First-principles data

cobalt nickel selenide (CoNi2Se4) (C2/m), (010)-oriented surface, 9.0 Å film by DFT-HSE06 (remark: doubtful: it includes the strain energy of another functional's geometry) -> surface energy σ 0.4 J/m2
sodium lead sulfide (Na2Pb2S3) (P-1), In_Pb defect, 1 in 10 by DFT-r2SCAN -> ΔE_sub 0.7 eV
magnesium manganese sulfide (Mg5MnS6) (C2/m), Se_S defect (site 1 of 2), 4.17% Se by DFT-r2SCAN -> total spin moment per cell 20 μB, maximum local spin moment 4.508 μB
Ag-Ga compound Ag2Ga (P-62m) by DFT-HSE06 -> atomic volume 17 Å^3/atom
Sr3Ga3Si2SbO14 (P321), Pb_Ga defect, 1 in 6 by DFT-r2SCAN -> total spin moment per cell 1 μB, maximum local spin moment 0.192 μB
Pd2NiAg3Sn2 (Pm), Au substituting for Pd (site 2 of 2), 1 in 8 by MACE-MPA-0 (machine-learned potential) -> ΔE_sub 0.5 eV
Na4PtO4 (I4/m) by DFT-PBEsol -> atomic volume 13 Å^3/atom
cadmium cobalt oxide (CdCoO2) (P4/mmm) by PET-OMat-S (machine-learned potential) -> arithmetic mean of the Voigt and Reuss shear moduli 50.12 GPa, Hill Young's modulus EH 134.6 GPa, energy relative to the composition-weighted average of CdO and CoO in their Fm-3m forms 131.8 meV/atom, Hill-averaged Poisson ratio 0.343, longitudinal sound speed in the polycrystalline material 5.466 km/s, transverse wave speed cT in a polycrystalline solid 2.672 km/s